DFT results

Formula; System; Method; Remark; Result
amorphous In-Ga oxide (In:Ga = 1:5); "In atom (neighbours O at 2.09, 2.10, 2.18, 2.26 and 2.28 Å; nearest metal Ga at 2.92 Å; 2.17 Å from the defect) at an O vacancy (charge +1; the missing O was bonded to 1 In and 2 Ga; nearest metals Ga at 1.9 Å, In at 2.2 Å, Ga at 2.4 Å, Ga at 3.4 Å and Ga at 3.7 Å)"; LAK on r²SCAN geometries; "a learned potential made the glass; this form is never the stable one in HSE06"; "s contribution to the local spin moment in the PAW sphere 0.024 electrons; p spin population ρp inside the atom's PAW sphere 0.021 electrons; d-orbital spin population in the atom's PAW sphere 0.006 electrons"
the gas-phase reaction Al(EtCp)(CH3)2 → Al(cyclo[C(CH2)CHCHCHCH])(CH3)2 + CH3; -; ωB97M-V//PBE0-D3(BJ); not checked against measurements; enthalpy of reaction at 298 K 318.8 kJ mol⁻¹
clean Ru(0001); "reaction Hf(NMe2)4 → C8H23HfN4* + H* (by C-H scission; Hf(NMe2)4 = tetrakis(dimethylamido)hafnium) at a full inhibitor layer of 1-hexyne (bound by BuCCH → C6H9* + ½ H2; 6.3 per nm²), less one molecule per cell,, 1.57 nm² of surface per supercell"; r²SCAN+rVV10; "not checked against measurements; from a constrained structure, not a true saddle"; "transition-state energy relative to the separated reactants 3.19 eV; energy barrier with respect to the adsorbed state 3.79 eV; shift of the transition-state energy by the inhibitor, inhibited less uninhibited surface, each at its best site 6.76 eV"
clean Mo(110); "reaction MoCl5 → MoCl4* + Cl* at a full inhibitor layer of diethyl disulfide (bound by Et2S2 → 2 C2H5S*; 2.6 per nm²), cell footprint 1.54 nm², gas pressure set to 10 Pa"; transition-state theory on r²SCAN+rVV10; "not checked against measurements; an upper limit; the adsorbed precursor is ionized, so this holds only at about one per cell; the inhibitors move aside, over an unknown barrier; with estimated vibrations"; "common logarithm of the net per-site reaction rate in s⁻¹ at 250 °C, competition from other reactions ignored 4.1; common logarithm of the net per-site reaction rate in s⁻¹ at 400 °C, competition from other reactions ignored 4.1; common logarithm of the net per-site reaction rate in s⁻¹ at 550 °C, competition from other reactions ignored 4.0"
amorphous oxide with a metal composition of In:Ga:Zn = 1:3:2; hydroxyl's O at interstitial H (charge +1); r²SCAN ΔSCF; a learned potential made the glass; 1-sigma scatter of the oxygen 1s core-electron binding energy shift (ΔCEBE) across 21 sites 0.38 eV
clean W(110); "H2O adsorbed on a full inhibitor layer of 3-hexyne (bound by hexyne → C6H9* + ½ H2; 3.4 per nm²), cell footprint 1.48 nm², gas pressure set to 10 Pa"; transition-state theory on rev-vdW-DF2//r²SCAN+rVV10; r2SCAN+rVV10 missed its lab check on layers' densities and losses; base-10 logarithm of the equilibrium fractional coverage of the intact adsorbate at 250 °C, without reactions -10.2
Sn_Ga near the a-HfO2/a-InGaZnO4 interface; 3.3 Å into the amorphous InGaZnO4 from interface 1, at a site bonded to 4 O, Fermi level at the VBM of amorphous InGaZnO4, against grey Sn and α-Ga; r²SCAN; "one site in one model; includes a wider rearrangement of the stack; not converged with the cell's size; not checked against measurements"; ΔHf (q = +1) -0.81 eV
surface dissociation step CH3CH(CH3)CH3* + * → CH3CH(CH2)CH3* + H* on Al/Rh-terminated RhAl(110); -; optB88-vdW//rev-vdW-DF2; the same calculation in rev-vdW-DF2 missed its lab check; "activation energy (Ea) relative to the adsorbed reactant state 1.04 eV; transition-state energy relative to the gas-phase reactant 0.47 eV"